DFT results

When tetragonal ZrCr2(101) surface (I41/amd, tetragonal) (top layer a half layer of Cr, then Zr) is calculated with r2SCAN, the outward displacement of the outermost Cr atoms relative to the slab centre is -0.01 Å.
We ran r2SCAN on scheelite strontium tungsten oxide(112) surface (I41/a, tetragonal) (top layer O, then O) and found that its outward displacement of the outermost O atoms relative to the slab centre is -0.06 Å.
We ran r2SCAN on orthorhombic Ca3Ni2O7(100) surface (Cmc21, orthorhombic) (top layer O, then Ca) and found that its outward displacement of the outermost O atoms relative to the slab centre is 0.01 Å.
We ran r2SCAN on the (110) surface of K4Mo2O6S2·3H2O (C2/c) (ending in H over O) and found that its outward displacement of the outermost H atoms relative to the slab centre is 0.06 Å.
When orthorhombic FeNi5(131) surface (Cmmm, orthorhombic) (top layer FeNi5, then FeNi5) is calculated with r2SCAN, the outward displacement of the outermost Ni atoms relative to the slab centre is -0.04 Å and the outward displacement of the outermost Fe atoms relative to the slab centre is -0.01 Å.
When the (010) surface of GaV3O8 (Cm) (ending in GaV3O8 over GaV3O8) is calculated with r2SCAN+U, the outward displacement of the outermost Ga atoms relative to the slab centre is -0.17 Å and the outward displacement of the outermost V atoms relative to the slab centre is -0.09 Å.
We ran r2SCAN on tetragonal Ti2Ni2GaSb(001) surface (I-42d, tetragonal) (top layer a half layer of Ni, then Ti) and found that its outward displacement of the outermost Ni atoms relative to the slab centre is -0.22 Å.
We ran r2SCAN+rVV10 on cubic CABB(110) surface (Fm-3m, cubic) (top layer a half layer of Br, then Cs2AgBiBr2) and found that its outward displacement of the outermost Br atoms relative to the slab centre is -0.04 Å.